compound	space group	case	method	remark	isotropic ²⁹Si hyperfine coupling a [MHz]	axial ²⁹Si hyperfine coupling b (A∥ = a + 2b) [MHz]
alpha-quartz SiO2	P3221, no. 154	O self-interstitial, charge +1, spin 1/2, about C1 symmetry, nucleus: Si with 4 O at 1.60 to 1.64 Å, 3.92 Å from the atom with the most spin	HSE06	the isotropic part lacks core polarization	0.55	-0.28
diamond cubic Si	-	divacancy (V2), charge +1, spin 1/2, about C2h symmetry, nucleus: Si with 4 Si at 2.35 to 2.37 Å, 5.91 Å from the atom with the most spin, mean of 4 alike	HSE06	the ground state is unsure; not the lowest state that a search found; the isotropic part lacks core polarization	-7.85	-1.29
Si2N2O	Cmc21, no. 36	Al incorporated on the Si sublattice, charge +1, spin 1, about C1 symmetry, nucleus: Si with 1 O at 1.61 Å and 3 N at 1.70 to 1.76 Å, 1.76 Å from the atom with the most spin	PBEsol on HSE06 geometries	the isotropic part lacks core polarization	7.81	-0.11
beta-Si3N4	-	Cr incorporated on the Si sublattice, charge -1, spin 3/2, about Cs symmetry, nucleus: Si with 4 N at 1.70 to 1.75 Å, 3.13 Å from the atom with the most spin, mean of 2 alike	HSE06	the isotropic part lacks core polarization	-10.1	-0.88
α-Al2O3	-	defect pair of an O-site vacancy and Si incorporated on the Al sublattice, charge -2, spin 1/2, about C1 symmetry, nucleus: Si with 1 O at 1.90 Å, part of the defect and with the most spin	HSE06	the isotropic part lacks core polarization	-763	-73.8
3C-SiC	F-43m	N on C's site next to a vacancy of C, 3C polytype, charge 0, spin 1/2, about Cs symmetry, nucleus: Si with 4 C at 1.88 to 1.89 Å, 3.05 Å from the atom with the most spin, mean of 2 alike	DD-PBE0 on HSE06 geometries	the isotropic part lacks core polarization	-9.40	-1.37
hafnon (HfSiO4)	-	Si antisite on the Hf site, charge +2, spin 1, about C1 symmetry, nucleus: Si with 4 O at 1.57 to 1.67 Å, 3.29 Å from the atom with the most spin	DD-PBE0 on HSE06 geometries	a lower, rearranged state exists; the isotropic part lacks core polarization	14.3	0.41
zincblende SiGe	-	interstitial Cu, an ordered alloy, charge 0, spin 1/2, about Td symmetry, nucleus: Si with 4 Ge at 2.40 Å, 4.61 Å from the atom with the most spin, mean of 12 alike	DD-PBE0 on HSE06 geometries	probably depends on the cell's size; the isotropic part lacks core polarization	-2.66	-1.05